We ran r2SCAN on La$_{8}$In [C2/m, No. 12] and found that its interband ε2 (0.5 eV) is 111, its interband ε2 (0.75 eV) is 69, its interband ε2 (1 eV) is 55, its interband ε2 (1.25 eV) is 43, its interband ε2 (1.5 eV) is 35 and its interband ε2 (2 eV) is 24.